Calculations on an O atom (bonded to 1 In, 1 Ga and 2 Zn; 3.78 Å from the defect) at interstitial H (charge +1; as a hydroxyl; nearest metals Zn at 2.4 Å, Zn at 2.5 Å, Zn at 2.7 Å, In at 3.1 Å and Ga at 3.4 Å) in amorphous InGaZnO4 of low density (5.53 g/cm³) with LAK on r2SCAN geometries (remark: such values missed their lab check; a learned potential made the glass; includes a lasting rearrangement of the glass; the sign means little, as η is near 1) yield a ¹⁷O C_Q of -2.83 MHz.